O6PtSr2Ti (Fm-3m, #225) / optB88-vdW / median optical excitation energy: 4.962 eV
InAl4As4Sb (I-4m2), at 8 GPa / LAK / median optical excitation energy: 4.963 eV